Simulation summary

Compound; Space group; Method; Density ρ [g/cm³]; E_compound − E_competing phases [meV/atom]
trirutile LiFe2F6; P4_2nm, #102; r²SCAN+U; 3.82; -11